First-principles data

r2SCAN with semicore states gives a Zn atom (bonded to 4 O at 1.88 to 2.04 Å) in amorphous In-Zn oxide (In:Zn = 1:3) (defect-free, quenched sample 6) (remark: such values missed their lab check; a learned potential made the glass) a nuclear quadrupole coupling constant C_Q of ⁶⁷Zn of 16.2 MHz.
r2SCAN meta-GGA predicts that a Zn atom (bonded to 5 O; to 4 O without the defect; 2.45 Å from the defect) at interstitial H (charge -1; as a hydroxyl; nearest metals Zn at 2.4 Å, Zn at 2.4 Å, Zn at 2.7 Å, Zn at 2.9 Å and Ga at 3.3 Å) in gallium zinc oxide (amorphous, 1 Ga per 2 Zn) (remark: such values missed their lab check; a learned potential made the glass; metals trap two of the electrons, and in HSE06 such forms are almost never as stable as charge +1; includes a lasting rearrangement of the glass; the sign means little, as η is near 1) has a nuclear quadrupole coupling constant C_Q of ⁶⁷Zn of -17.3 MHz and an electric field gradient asymmetry parameter of 0.96.
LAK on r2SCAN geometries gives a Zn atom (bonded to 4 O; 3.68 Å from the defect) at interstitial H (charge -1; as H on metal; nearest metals Zn at 1.6 Å, Zn at 1.7 Å, Ga at 2.8 Å, Ga at 3.3 Å and Zn at 3.4 Å) in gallium zinc oxide (amorphous, 1 Ga per 1 Zn) (remark: such values missed their lab check; a learned potential made the glass; usually not the lowest form at this charge; includes a lasting rearrangement of the glass) a nuclear quadrupole coupling constant C_Q of ⁶⁷Zn of 24.8 MHz.
HSE06 on r2SCAN geometries predicts that a Zn atom (bonded to 3 O; to 4 O without the defect; 3.88 Å from the defect) at an O vacancy holding one H (charge -1; as H on metal; the missing O was bonded to 4 Zn; nearest metals Zn at 1.9 Å, Zn at 1.9 Å, Zn at 2.0 Å, Zn at 2.5 Å and In at 3.0 Å) in indium zinc oxide (amorphous, 1 In per 5 Zn) (remark: such values missed their lab check; a learned potential made the glass; it may ionize in a larger cell; metals trap two of the electrons, and in HSE06 such forms are almost never as stable as charge +1) has a nuclear quadrupole coupling constant C_Q of ⁶⁷Zn of -48.7 MHz.
r2SCAN meta-GGA predicts that a Zn atom (bonded to 4 O; 3.86 Å from the defect) at interstitial H (charge -1; as a hydroxyl; nearest metals Zn at 2.5 Å, Zn at 2.5 Å, Zn at 3.3 Å, Zn at 3.4 Å and Zn at 3.6 Å) in gallium zinc oxide (amorphous, 1 Ga per 5 Zn) (remark: such values missed their lab check; a learned potential made the glass; it may ionize in a larger cell; metals trap two of the electrons, and in HSE06 such forms are almost never as stable as charge +1) has a nuclear quadrupole coupling constant C_Q of ⁶⁷Zn of 20.7 MHz and an electric field gradient asymmetry parameter of 0.71.
HSE06 on r2SCAN geometries gives a Zn atom (bonded to 4 O; to 5 O without the defect; 2.68 Å from the defect) at an O vacancy holding one H (charge +1; as H on metal; the missing O was bonded to 3 In and 2 Zn; nearest metals Zn at 1.9 Å, In at 2.1 Å, In at 2.5 Å, In at 2.7 Å and Zn at 2.7 Å) in amorphous In-Zn oxide (In:Zn = 1:2) (remark: such values missed their lab check; a learned potential made the glass) a nuclear quadrupole coupling constant C_Q of ⁶⁷Zn of 10.1 MHz.
LAK on r2SCAN geometries gives a Zn atom (bonded to 4 O; 1.99 Å from the defect) at an O vacancy (charge 0; the missing O was bonded to 1 Ga and 3 Zn; nearest metals Zn at 1.5 Å, Ga at 1.6 Å, Zn at 2.0 Å, Zn at 2.7 Å and Zn at 3.5 Å) in amorphous 1:3:6 indium-gallium-zinc oxide (remark: such values missed their lab check; a learned potential made the glass) a nuclear quadrupole coupling constant C_Q of ⁶⁷Zn of -11.0 MHz.